Calculated properties

[HSE06 with spin–orbit coupling] boron dopant replacing silicon at site 1 of atomic plane 3 (coordinated by 4 Si) at the interface between silicon and amorphous Ti₀.₅₀Si₀.₅₀, wide sample 1: ΔE_seg (bulk reference) = -1.14 eV, ΔΦBn = 0.194 eV
[HSE06 with spin–orbit coupling] Ga for Si in the film (site 4, with 6 Ti, 2 Ge and 2 Si as neighbours) at a contact of amorphous Ti0.62(Si,Ge)0.38 on Si0.5Ge0.5, sample 4: ΔE_seg (bulk reference) = -0.43 eV, ΔΦBn = -0.02 eV
[HSE06 with spin–orbit coupling] B substituting for Si in plane 1 (site 1, 4 Si neighbors) at the a-Ni₀.₅₀Si₀.₅₀/Si interface, sample 3: ΔE_seg (bulk reference) = -0.46 eV, ΔΦBn = 0.049 eV
[HSE06 with spin–orbit coupling] aluminum dopant replacing silicon at site 3 of atomic plane 5 (coordinated by 4 Si) at the interface between silicon and amorphous Ti₀.₅₀Si₀.₅₀, wide sample 3: ΔE_seg (bulk reference) = -0.93 eV, ΔΦBn = 0.440 eV
[HSE06 (VASP, unrelaxed, spin orbit: False)] In for Ge in the film (site 11, with 4 Ti, 2 Ge and 1 Si as neighbours) at a contact of amorphous Ti0.50(Si,Ge)0.50 on Si0.5Ge0.5, wide sample 4: ΔE_seg (bulk reference) = -0.94 eV, ΔΦBn = 0.011 eV
[HSE06 with spin–orbit coupling] substitutional boron impurity at the a-Ti₀.₅₀(Si,Ge)0.50-on-Si₀.₅Ge₀.₅ contact (sample 13, atomic plane 3, Si site 1, first shell of 1 Ge and 3 Si): ΔE_seg (bulk reference) = -0.51 eV, ΔΦBn = 0.290 eV
[r2SCAN (our DFT code, on VASP's structure)] C substituting for Si on the film side of the interface between Si and amorphous Ti₀.₆₂Si₀.₃₈ (sample 1, site 7, coordinated by 7 Ti and 2 Si): ΔE_seg (bulk reference) = -0.01 eV, ΔΦBn = -0.108 eV
[HSE06 (VASP, unrelaxed)] P for Si in plane 1 (site 1, with 4 Si as neighbours) at a contact of amorphous Ti0.33Si0.67 on Si, sample 3: ΔE_seg (bulk reference) = -0.5 eV, ΔΦBn = -0.500 eV
[r2SCAN (VASP, relaxed)] P substituting for Ge in the amorphous layer at the Ti₀.₅₀(Si,Ge)0.50/Si₀.₅Ge₀.₅ interface (site 6, coordinated by 7 Ti, 1 Ge and 1 Si, sample 4): ΔE_seg (bulk reference) = -1.31 eV, ΔΦBn = 0.07 eV, excess volume introduced by the dopant = 0.234 Å^3
[HSE06 with spin–orbit coupling] As substituting for Si on the film side of the interface between Si and amorphous Ti₀.₆₂Si₀.₃₈ (sample 1, site 8, coordinated by 6 Ti and 2 Si): ΔE_seg (bulk reference) = -0.77 eV, ΔΦBn = -0.064 eV
[HSE06 (VASP, unrelaxed, k points: 2, spin orbit: False)] B at film void site 2 (neighbors Hf ×3, Si ×5) in a-Hf₀.₅₀Si₀.₅₀/Si contact stack sample #3: ΔE_seg (bulk reference) = -0.86 eV, ΔΦBn = 0.042 eV
[r2SCAN (VASP, unrelaxed, k points: 4)] Ga substituting for Si on the film side of the interface between Si and amorphous Ti₀.₅₀Si₀.₅₀ (sample 6, site 7, coordinated by 7 Ti and 3 Si): ΔE_seg (bulk reference) = -0.64 eV, ΔΦBn = 0.02 eV